Simulation summary

r²SCAN+U predicts that KLiMnO$_2$ in C2/m has a rms displacement at 298 K (K, a) of 0.135 Å, a rms displacement at 298 K (K, b) of 0.137 Å, a rms displacement at 298 K (K, c) of 0.127 Å, a rms displacement at 298 K (Li, a) of 0.103 Å, a rms displacement at 298 K (Li, b) of 0.099 Å and a rms displacement at 298 K (Li, c) of 0.118 Å.
r2SCAN predicts that KNdPdO3 in C2/m has a rms displacement at 298 K (Pd, a) of 0.062 Å, a rms displacement at 298 K (Pd, b) of 0.056 Å, a rms displacement at 298 K (Pd, c) of 0.084 Å, a rms displacement at 298 K (O, a) of 0.084 Å, a rms displacement at 298 K (O, b) of 0.080 Å and a rms displacement at 298 K (O, c) of 0.109 Å.